Compound	Symmetry	Case	Method	Average nearest-neighbor outward relaxation at the defect site [angstrom]	Greatest distance moved by any host atom [angstrom]
ZrMnPt<sub>2</sub>	P4/mmm	Mn<sub>Pt</sub><sup>0</sup> center, 32-atom supercell	r²SCAN	-0.004	0.029